We ran HSE06 on r²SCAN geometries on a Ga atom (bonded to 4 O; 3.08 Å from the defect) at an O vacancy holding one H (charge +1; as H on metal; the missing O was bonded to 1 In and 2 Ga; nearest metals Ga at 2.0 Å, In at 2.1 Å, Ga at 2.2 Å, Ga at 3.1 Å and In at 3.6 Å) in amorphous indium gallium zinc oxide with an atomic ratio of In:Ga:Zn = 1:4:1 (remark: such values missed their lab check; a learned potential made the glass) and found that its quadrupole coupling C_Q of ⁷¹Ga is 22.3 MHz. We ran LAK on r²SCAN geometries on a Ga atom (bonded to 4 O; 3.05 Å from the defect) at interstitial H (charge -1; as H on metal; nearest metals In at 1.8 Å, In at 1.9 Å, Ga at 2.6 Å, Ga at 3.0 Å and Ga at 3.1 Å) in amorphous indium gallium oxide with an atomic In:Ga ratio of 1:2 (remark: such values missed their lab check; a learned potential made the glass; usually not the lowest form at this charge; includes a lasting rearrangement of the glass; the sign means little, as η is near 1) and found that its quadrupole coupling C_Q of ⁷¹Ga is 11.5 MHz. When a Ga atom (bonded to 4 O at 1.81 to 1.87 Å) in amorphous In-Ga oxide (In:Ga = 1:5) (defect-free, quenched sample 8) is calculated with r²SCAN with semicore states (remark: such values missed their lab check; a learned potential made the glass), the quadrupole coupling C_Q of ⁷¹Ga is 17.3 MHz. When a Ga atom (bonded to 4 O at 1.82 to 1.92 Å) in amorphous indium gallium oxide with an atomic In:Ga ratio of 2:1 (defect-free, quenched sample 4) is calculated with r²SCAN with semicore states (remark: such values missed their lab check; a learned potential made the glass), the quadrupole coupling C_Q of ⁷¹Ga is -19.7 MHz. When a Ga atom (bonded to 4 O; 3.82 Å from the defect) at interstitial H (charge +1; as a hydroxyl; nearest metals Zn at 2.4 Å, Zn at 2.5 Å, Ga at 2.6 Å, Zn at 2.7 Å and Ga at 3.0 Å) in amorphous gallium zinc oxide with an atomic Ga:Zn ratio of 2:1 is calculated with DFT (r2SCAN) (remark: such values missed their lab check; a learned potential made the glass; includes a lasting rearrangement of the glass), the quadrupole coupling C_Q of ⁷¹Ga is -12.9 MHz and the field-gradient asymmetry η is 0.36. When a Ga atom (bonded to 4 O; 3.40 Å from the defect) at interstitial H (charge -1; as a hydroxyl; nearest metals Ga at 2.5 Å, Ga at 2.6 Å, Ga at 2.9 Å, Ga at 3.2 Å and Ga at 3.2 Å) in amorphous Ga2O3 is calculated with HSE06 on r²SCAN geometries (remark: such values missed their lab check; a learned potential made the glass; it may ionize in a larger cell; metals trap two of the electrons), the quadrupole coupling C_Q of ⁷¹Ga is -18.4 MHz. We ran LAK on r²SCAN geometries on a Ga atom (bonded to 5 O at 1.87 to 2.18 Å) in amorphous indium gallium zinc oxide with an atomic ratio of In:Ga:Zn = 1:2:1 (defect-free, quenched sample 5) (remark: such values missed their lab check; a learned potential made the glass) and found that its quadrupole coupling C_Q of ⁷¹Ga is 8.9 MHz. We ran LAK on r²SCAN geometries on a Ga atom (bonded to 5 O; 3.75 Å from the defect) at an O vacancy with one H 3.5 Å away (charge -1; as H on metal; the missing O was bonded to 3 In and 1 Zn; the metals nearest to the vacant site are In at 1.9 Å, In at 2.2 Å, In at 2.2 Å, In at 2.4 Å and Zn at 2.9 Å) in amorphous indium gallium zinc oxide with an atomic ratio of In:Ga:Zn = 4:2:3 (remark: such values missed their lab check; a learned potential made the glass; it may ionize in a larger cell; metals trap two of the electrons, and in HSE06 such forms are almost never as stable as charge +1) and found that its quadrupole coupling C_Q of ⁷¹Ga is 22.3 MHz. When a Ga atom (bonded to 4 O; 2.52 Å from the defect) at interstitial H (charge -1; as a hydroxyl; nearest metals Ga at 2.4 Å, Ga at 2.5 Å, Zn at 2.5 Å, In at 2.7 Å and In at 2.7 Å) in amorphous In-Ga-Zn oxide (In:Ga:Zn = 3:2:1) is calculated with LAK on r²SCAN geometries (remark: such values missed their lab check; a learned potential made the glass; it may ionize in a larger cell; metals trap two of the electrons, and in HSE06 such forms are almost never as stable as charge +1), the quadrupole coupling C_Q of ⁷¹Ga is 18.6 MHz. When a Ga atom (bonded to 4 O; 2.31 Å from the defect) at interstitial H (charge -1; as a hydroxyl; nearest metals Ga at 2.3 Å, Zn at 2.5 Å, Zn at 3.0 Å, In at 3.2 Å and Zn at 3.4 Å) in amorphous In-Ga-Zn oxide (In:Ga:Zn = 1:3:2) is calculated with HSE06 on r²SCAN geometries (remark: such values missed their lab check; a learned potential made the glass; metals trap two of the electrons, and in HSE06 such forms are almost never as stable as charge +1), the quadrupole coupling C_Q of ⁷¹Ga is 6.4 MHz. When a Ga atom (bonded to 4 O at 1.84 to 1.90 Å) (the lower in coupling of 2 such) in amorphous In-Ga-Zn oxide (In:Ga:Zn = 2:3:1) (defect-free, quenched sample 6) is calculated with r²SCAN with semicore states (remark: such values missed their lab check; a learned potential made the glass), the quadrupole coupling C_Q of ⁷¹Ga is 9.4 MHz. We ran LAK on r²SCAN geometries on a Ga atom (bonded to 4 O; 3.21 Å from the defect) at an O vacancy (charge +2; the missing O was bonded to 2 In and 1 Ga; nearest metals In at 2.3 Å, In at 2.3 Å, Ga at 3.2 Å, Ga at 3.3 Å and Ga at 3.3 Å) in amorphous indium gallium zinc oxide with an atomic ratio of In:Ga:Zn = 1:1:2 (remark: such values missed their lab check; a learned potential made the glass; includes a lasting rearrangement of the glass) and found that its quadrupole coupling C_Q of ⁷¹Ga is -17.2 MHz. When a Ga atom (bonded to 6 O; 3.49 Å from the defect) at an O vacancy (charge 0; the missing O was bonded to 4 In; nearest metals In at 1.7 Å, In at 2.3 Å, In at 2.6 Å, In at 2.7 Å and Ga at 2.9 Å) in amorphous indium gallium oxide with an atomic In:Ga ratio of 3:1 is calculated with DFT (r2SCAN) (remark: such values missed their lab check; a learned potential made the glass; it may ionize in a larger cell), the quadrupole coupling C_Q of ⁷¹Ga is 20.5 MHz and the field-gradient asymmetry η is 0.24. When a Ga atom (bonded to 4 O and 1 H; to 4 O without the defect; 1.77 Å from the defect) at interstitial H (charge -1; as H on metal; nearest metals Zn at 1.6 Å, Ga at 1.8 Å, Zn at 2.4 Å, Ga at 3.0 Å and Zn at 3.1 Å) in amorphous gallium zinc oxide with an atomic Ga:Zn ratio of 1:1 is calculated with LAK on r²SCAN geometries (remark: such values missed their lab check; a learned potential made the glass; usually not the lowest form at this charge), the quadrupole coupling C_Q of ⁷¹Ga is 8.9 MHz. When a Ga atom (bonded to 5 O; 3.85 Å from the defect) at an O vacancy (charge 0; the missing O was bonded to 2 Ga and 1 Zn; nearest metals Zn at 1.5 Å, Ga at 1.9 Å, Ga at 2.4 Å, Zn at 3.2 Å and Zn at 3.4 Å) in amorphous gallium zinc oxide with an atomic Ga:Zn ratio of 1:2 is calculated with LAK on r²SCAN geometries (remark: such values missed their lab check; a learned potential made the glass), the quadrupole coupling C_Q of ⁷¹Ga is -15.6 MHz. When a Ga atom (bonded to 4 O; 2.46 Å from the defect) at interstitial H (charge +1; as a hydroxyl; nearest metals Ga at 2.5 Å, Ga at 2.5 Å, Ga at 2.8 Å, Zn at 3.1 Å and Zn at 3.3 Å) in amorphous gallium zinc oxide with an atomic Ga:Zn ratio of 5:1 is calculated with LAK on r²SCAN geometries (remark: such values missed their lab check; a learned potential made the glass), the quadrupole coupling C_Q of ⁷¹Ga is 19.8 MHz.